First-principles data

zincblende Si0.5Ge0.5 (110), 9.8 Å thick hydrogen-passivated film | GGA-PBEsol | ionization potential (IP) 4.49 eV